{"formula": "P-3m1 palladium ditelluride (0001)/R-3c gallium fluoride (01-12)", "xc": "r²SCAN+rVV10", "shortest interatomic distance across the interface [Å]": 2.95, "interfacial dipole [eV]": -0.939}
{"formula": "P6_222 niobium disilicide (10-10)/F-43m SiGe(110)", "xc": "r²SCAN+rVV10", "shortest interatomic distance across the interface [Å]": 2.41, "interfacial dipole [eV]": -1.42}